{"compound": "TaH2(NH3)Cp2 adsorbed on N-terminated ε-TaN(10-11)", "method": "rev-vdW-DF2", "shortest interfacial Ta–N bond, adsorbate Ta to surface N [Å]": 2.03, "nearest-neighbour distance from adsorbate Ta to surface Ta [Å]": 3.06, "shortest interfacial C–Ta bond, adsorbate C to surface Ta [Å]": 2.34, "shortest interfacial H–Ta bond, adsorbate H to surface Ta [Å]": 1.92, "longest tantalum-carbon bond length in the adsorbate [Å]": 2.46, "maximum C–C bond distance in the adsorbate [Å]": 1.55}